Calculated properties

- amorphous In-Ga mixed oxide with a molar In-to-Ga ratio of 1:1, O atom (bonded to 3 In and 1 Ga; 2.91 Å from the defect) at an O vacancy holding two H (charge 0; as two H on metals; the missing O was bonded to 1 In and 2 Ga; nearest metals Ga at 1.8 Å, In at 2.1 Å, Ga at 2.9 Å, Ga at 3.0 Å and Ga at 3.3 Å): LAK on r2SCAN geometries (remark: such values missed their lab check; a learned potential made the glass; includes a lasting rearrangement of the glass) ¹⁷O NMR quadrupolar coupling parameter C_Q -2.39 MHz
- the gas-phase oxidative addition RhCl3 + H2 → RhH2Cl3: ωB97M-V//ωB97X-D3(BJ) (remark: this method missed its lab check on transition metals' reaction enthalpies; a ground state's spin is unsure; a species has a lower, rearranged form; the bond is only partly broken in the product) enthalpy change of the reaction at 298 K -4.8 kJ/mol, ΔG of reaction at 100 °C and 1 bar 35.1 kJ/mol, ΔG of reaction at 200 °C and 1 bar 45.8 kJ/mol, ΔG of reaction at 300 °C and 1 bar 56.5 kJ/mol, ΔG of reaction at 400 °C and 1 bar 67.2 kJ/mol
- α-cristobalite SiO2(101) surface with a single-silanol density of 4.9 nm⁻², reaction O-AlMe2* → O-Al(CH2)* + CH4 (hydrogen transfer between ligands; following O-H* + AlMe3 → O-AlMe2* + CH4; the grafted Al is bonded to one O and one OH of the surface), 1.63 nm² cell: r2SCAN+rVV10 (remark: not checked against measurements; a lower path may exist) activation energy Ea 3.09 eV
- amorphous In-Ga-Zn oxide (In:Ga:Zn = 1:3:2), Zn atom (bonded to 4 O; 3.48 Å from the defect) at an O vacancy (charge 0; the missing O was bonded to 3 In and 1 Ga; nearest metals Ga at 1.7 Å, In at 2.2 Å, In at 2.5 Å, In at 2.6 Å and Zn at 3.1 Å): LAK on r2SCAN geometries (remark: such values missed their lab check; a learned potential made the glass) ⁶⁷Zn NQCC (C_Q) 28.1 MHz
- a-InGaZnO4 (cooling rate 270 K/ps), O atom (bonded to 3 In and 1 Zn at 2.03 to 2.19 Å), defect-free, quenched sample 7: LAK on r2SCAN geometries (remark: such values missed their lab check; a learned potential made the glass) ¹⁷O NMR quadrupolar coupling parameter C_Q -1.63 MHz
- Pca2₁ ZrO2:N (3.12% anion-site substitution, 1.56% of O sites vacant for charge compensation), (111) film at -2% biaxial strain, Zr32O61N2 cell: r²SCAN (remark: not checked against measurements) theoretical energy gap (counting any defect levels) 3.80 eV
- H2(a) → 2 H(a) over Ru(0001): r2SCAN+rVV10//rev-vdW-DF2 (remark: the same calculation in rev-vdW-DF2 missed its lab check; it probably has a faster way to split) activation barrier relative to the adsorbed reactant 0.02 eV, energy of the activated complex relative to the reactant in the gas phase -0.67 eV
- substitutional fluorine impurity (F_O) in an amorphous oxide of Ga and Zn in the atomic ratio 1:5, at an O site originally bonded to Zn at 1.89 Å, Zn at 1.94 Å, Zn at 1.96 Å, Zn at 2.19 Å: r²SCAN (remark: a learned potential made the glass; not checked against measurements; one site in one model; the ion has left its site, so it's more like an interstitial near a neutral vacancy) (−1/+1) charge transition level below the CBM -0.40 eV
- SiH2 on Si(100)-(2×1) with each dimer atom capped by a single Cl, coverage 0.85 per nm², reacted: SiH2Cl (with Cl from the surface, on Si): RPBE-D3//r2SCAN+rVV10 (remark: not checked against measurements; other products may be lower) reactive adsorption energy E_ads vs. gas-phase adsorbate (more negative = stronger binding) -2.65 eV
- O_N substitutional defect at the 180° DW on (10-10) in wz-GaN, the zigzag inversion boundary IDB*, charge +1, one defect per 99 Å² of wall, wall moving held flat: r2SCAN on r2SCAN+rVV10 geometries (remark: not checked against measurements; the path didn't fully converge; uncorrected for its images' field, which can attract the wall) Ea for the wall step through the defect, easier direction 3.111 eV, energy barrier for the domain wall to step through the defect in the harder direction 3.386 eV, largest overall uphill energy for the domain wall to get past the defect, easier of the two directions 3.617 eV, overall migration barrier of the domain wall past the defect in the harder direction 3.627 eV
- association complex formed by MoOCl3 and AlH(CH3)2 in the gas phase before they exchange ligands to yield MoH(O)Cl2 and Al(CH3)2Cl, doublet: r2SCAN-D4//ωB97X-D3(BJ) (remark: not checked against measurements) relative enthalpy at 298 K (vs. separated reactants) -137.8 kJ/mol
- ordered Ge0.25Si0.75 in P-4m2, no. 115, As replacing Ge (As(Ge)), an ordered alloy, with the pure elements as reservoirs: HSE (remark: not checked against measurements) ΔHf (EF = E_VBM + Eg/2) 0.08 eV, favoured charge state with the Fermi energy at the middle of the band gap 1 e, defect formation energy ΔHD,q (q = +1, EF = EV) -0.38 eV, defect formation energy ΔHD,q (q = 0, EF = EV) 0.43 eV
- monoclinic ZrO2 in P21/c, Co on Zr's site, net spin 4 μB at charge -1 and 3 μB at charge -2: r²SCAN (remark: the host also self-traps holes; such energies were too low in their lab check) vertical optical emission energy, defect to valence band, charge -2 before capture 0.95 eV, vertical photoionisation energy for hole release from charge state -1 2.58 eV
- amorphous HfO2 surface bearing 6.7 OH groups per nm², reaction O-H* + Ru(tmm)(CO)3 → O-Ru(CO)3(tmm·H)* (Ru(tmm)(CO)3 = tricarbonyl(trimethylenemethane)ruthenium) at a full inhibitor layer of acetic acid (bound by AcOH + OH* → C2H3O2* + H2O; 6.7 per nm²), less one molecule per cell,, 1.19 nm² cell, gas at 10 Pa: transition-state theory on rev-vdW-DF2//r2SCAN+rVV10 (remark: not checked against measurements; a surface atom is drawn up, over an unknown barrier; an unconfirmed saddle; one patch of a glass that a learned potential made; with estimated vibrations) common logarithm of the forward reaction rate coefficient (per second, from the adsorbed state) at 250 °C -3.0
- free-standing (111) slab of polar orthorhombic (Pca21) Hf0.5Zr0.5O2 with 8 cation layers, polar axis c, Hf and Zr in alternate planes, in-plane lattice relaxed, with areas as cut, bare: r2SCAN on r2SCAN+rVV10 geometries (remark: not checked against measurements) parent-crystal ΔE vs. bulk monoclinic (P21/c) 54.6 meV per cation, vacuum level offset ΔE_vac (positive polar face minus negative polar face) -3.30 eV
- CHCHC* dissociation to CCHC* + H* at the (211) surface of rhodium: harmonic transition-state theory on RPBE//rev-vdW-DF2 lg(k_fwd/s⁻¹) at 200 °C 2.9, lg(k_fwd/s⁻¹) at 300 °C 4.8, lg(k_fwd/s⁻¹) at 400 °C 6.1, base-10 logarithm of the per-site reverse rate constant in s⁻¹ at 300 °C and unit coverages 7.5